First-principles data

[PBE+D4] Na6O2BrI in P4/mmm: me* = 0.29 m_e